First-principles data

* monoclinic ordered SnS1.25Se0.75 in Cm, at a pressure of 2 GPa: PBE+D3(BJ) unit-cell edge length a 23.64 Å, lattice constant b 3.704 Å, unit-cell parameter c 6.400 Å, crystallographic density D_x 5.361 g/cm^3, average nearest-neighbour interatomic distance 2.607 Å, shortest Se nearest-neighbour distance 2.680 Å
* rhombohedral Ba2 Mn1 O6 Se1 in R-3m: PBE+U unit-cell edge length a 5.807 Å, unit-cell parameter c 28.92 Å
* tetragonal Cu4 Nb2 Ta1 Ti1 in P4mm, at a pressure of 4 GPa: r²SCAN unit-cell edge length a 3.161 Å, unit-cell parameter c 11.62 Å, crystallographic density D_x 9.563 g/cm^3, average nearest-neighbour interatomic distance 2.599 Å, shortest Cu nearest-neighbour distance 2.544 Å, largest Cu–ligand distance in the first coordination shell 2.689 Å
* GaAlP2 in P3m1, -2% uniaxial strain along [11-20]: PBEsol unit-cell edge length a 3.847 Å, unit-cell parameter c 6.353 Å, crystallographic density D_x 3.280 g/cm^3, average nearest-neighbour interatomic distance 2.346 Å, shortest Ga nearest-neighbour distance 2.345 Å, largest Ga–ligand distance in the first coordination shell 2.362 Å